Calculated properties

Crystal, Symmetry, Case, Method, Remark, Result
hexagonal boron nitride, -, "pair made of O at the N position and H in an interstitial position, at the measured lattice, charge +1, spin 1/2, about Cs symmetry, nucleus: H with 1 B at 1.35 Å, part of the defect and with the most spin", HSE06, -, ¹H Fermi contact coupling 748 MHz; ¹H dipolar hyperfine coupling T (A∥ = a_iso + 2T) 13.3 MHz; Voronoi spin population of the atom 0.345 electrons; N_s↑ − N_s↓ in the atom's PAW sphere 0.197 electrons; p-projected spin magnetization within the atom's PAW sphere 0.006 electrons
bare Pt(111), -, "W atom (in Cl3W; bonded to 3 Cl, and to 3 Pt of the surface) of the adsorbed product of the step WCl4* → WCl3* + Cl* (earlier: WCl5 dissociates at its bond to Cl), coverage 0.94 per nm²", RPBE ΔSCF on r2SCAN+rVV10 geometries, not checked against measurements; the program warned about the relaxation's electronic state; the product may have lower forms; less sure for a transition metal in a compound, E_B(W 4f7/2) + Φ(adsorbate-free surface) − E_B(W 4f7/2 of W bonded to 6 F in gas-phase WF6) -6.65 eV
exchange reaction Sn(CH3)4(g) + Zn(C2H5)2(g) → Sn(C2H5)(CH3)3(g) + Zn(C2H5)(CH3)(g), -, -, ωB97X-D3(BJ), -, change in entropy from reactants to products at 298 K and 1 bar 21.0 J/(mol K); ΔZPE of reaction -0.7 kJ mol⁻¹
ZrAl3, I4/mmm, "cleavage on the (101) plane, D023 structure, with a stepped cut in a cell of 8.00 × 9.06 Å at 77°", PBEsol on rescaled r2SCAN geometries, not checked against measurements, "relaxed W_sep (two-surface total, lowest-energy r2SCAN geometry found) 3.77 J/m^2"
interstitial O near the a-Al2O3/a-SiO2 interface, -, "0.9 Å into amorphous Al2O3 from interface 2, bonded to 4 Al at charge +2 and to 4 Al at charge -2, E_F at the VBM of amorphous Al2O3, O2 molecule reference", HISS, one site in one model; the defect moves or rebonds away from this site; not checked against measurements, "ΔE_f, charge state 0 1.07 eV; ΔE_f, charge state -2 5.12 eV"
IrAl intermetallic, Pm-3m, "vacancy-mediated Mn diffusion, substitutional on the Al site, paired with V_Al", optB86b-vdW on r2SCAN geometries, the same calculation in r2SCAN missed its lab check, activation energy for diffusion with a frozen-in vacancy concentration 2.95 eV
β-Ga2O3, C2/m, "Zr on Ga's site next to a vacancy of Ga, on the Ga site with 4 O neighbours at a mean 1.84 Å and the Ga site with 6 O neighbours at a mean 2.00 Å, net spin 1 μB at charge -1 and 0 μB at charge -2, in a metastable form at charge -1 and -2", HISS, one charge is never the lowest (negative U), generalised configuration coordinate offset ΔQ between the -1 and -2 charge states 2.51 amu^½ Å; ΔR_max between charge states -1 and -2 0.18 Å
"tetragonal Al:ZrO2 (space group P42/nmc) with 12.5% Al on the cation sublattice, 3.12% compensating vacancies on the O sublattice and sequential dopant filling of adjacent cation layers perpendicular to the polar phase's c axis", -, "supercell of Zr28Al4O62, σ_ij = 0 for all components", r2SCAN+rVV10, "this method missed its lab check; the cell is held, and may deform if free; functionals disagree widely", "mean static relative permittivity at constant strain 57.5; minimum principal static dielectric constant (clamped, constant strain) 19.7; intermediate principal static dielectric constant at constant strain 51.3; ε_max^S (static, largest principal value) 101.6"
wurtzite aluminum nitride, P63mc, "pair made of C at the N position and Zr at the Al position, charge -1, spin 1/2, about Cs symmetry, nucleus: Al with 1 C at 1.91 Å and 3 N at 1.91 to 1.93 Å, 3.29 Å from the atom with the most spin", HSE06, "rough, as it's sensitive to the k-mesh; the isotropic part lacks core polarization", isotropic hyperfine parameter a for ²⁷Al 26.6 MHz; ²⁷Al dipolar hyperfine coupling b (A_∥ = a_iso + 2b) 1.84 MHz
"Si(111)-(2×2) with adatoms and rest atoms, originally bare, with an adsorbed HCl density of 3.9 nm⁻²", -, "removal of one surface atom as SiCl2(g), cell area 1.53 nm²", r2SCAN+rVV10, "not checked against measurements; a rebuilt layer, which a real surface needn't reach; an upper bound", "ΔE_removal at the most favorable site found, with any ligands drawn from the surface 4.88 eV"
reaction Ru(hfac)2(CO)2* → Ru(hfac)(CO)2* + hfac* on Ru(0001) precovered with 5.0 O per nm², -, "1.59 nm² cell, hfac: hexafluoroacetylacetonate", harmonic transition-state theory on r2SCAN+rVV10//rev-vdW-DF2, "the same calculation in rev-vdW-DF2 missed its lab check on clean surfaces' barriers; the barrier may be too high, as the path starts above the reactants' lowest state; DFT didn't follow the whole path; may be too fast, as any rise to the separated fragments isn't counted", log10 of the forward rate coefficient in s⁻¹ at 200 °C 0.8; log10 of the forward rate coefficient in s⁻¹ at 300 °C 3.0; log10 of the forward rate coefficient in s⁻¹ at 400 °C 4.6
amorphous In-Zn oxide (In:Zn = 1:3), -, "O atom (bonded to 2 In and 2 Zn; to 2 In and 1 Zn without the defect; 3.36 Å from the defect) at interstitial H (charge +1; as a hydroxyl; nearest metals Zn at 2.4 Å, Zn at 2.4 Å, Zn at 2.5 Å, Zn at 2.5 Å and In at 3.0 Å)", r2SCAN, "not checked against measurements; a learned potential made the glass; includes a lasting rearrangement of the glass; without the cell's charged background, about 0.2 eV higher per unit of positive charge; with the core hole its sign may differ", O 1s XPS binding energy shift (initial-state approximation) referenced to the mean of all O sites in the defect-free film 0.03 eV; initial-state chemical shift of the O 1s XPS binding energy from the same atom's defect-free value 0.27 eV
inward diffusive transport of B at the mixed Co–Si termination of CoSi2(110), -, "1.2 B atoms/nm², from the lowest-energy site within 2.15 Å below the surface to the lowest-energy site at a depth of 2.15–4.3 Å", rev-vdW-DF2, not checked against measurements; a host atom moved far off its site; a lower route may have been missed; the saddle leads to a state with a displaced host atom, overall electronic energy barrier (w/o ZPVE) 1.57 eV; ZPE-corrected barrier minus uncorrected barrier -0.02 eV; attempt frequency at 300 °C 7.1e+12 s⁻¹
"barium-doped Hf0.75Zr0.25O2 in the polar Pca2_1 phase, Ba on 3.12% of cation sites with compensating V_O on 1.56% of O sites", -, "fully relaxed, one Hf23Zr8BaO63 SQS, lowest unconstrained polarization switching pathway found for 32 f.u.", PBEsol, not checked against measurements; may be too low, energy barrier for polarization reversal 51.1 meV per formula unit
amorphous Ga-Zn oxide (Ga:Zn = 1:5), -, "O atom (bonded to 1 Ga and 3 Zn; 3.76 Å from the defect) at an O vacancy (charge +2; the missing O was bonded to 4 Zn; nearest metals Zn at 2.1 Å, Zn at 2.4 Å, Zn at 2.5 Å, Zn at 2.5 Å and Zn at 3.0 Å)", LAK on r2SCAN geometries, such values missed their lab check; a learned potential made the glass, ¹⁷O NMR quadrupolar coupling parameter C_Q -1.95 MHz
amorphous phase of InGaZnO4 (270 K/ps quench), -, "O atom (bonded to 2 In, 1 Ga and 1 Zn; 3.98 Å from the defect) at interstitial H (charge +1; as a hydroxyl; nearest metals Zn at 2.3 Å, Zn at 2.6 Å, In at 2.7 Å, Ga at 2.7 Å and Zn at 2.7 Å)", r2SCAN, such values missed their lab check; a learned potential made the glass, ¹⁷O NMR quadrupolar coupling parameter C_Q -2.02 MHz; quadrupole asymmetry parameter η 0.51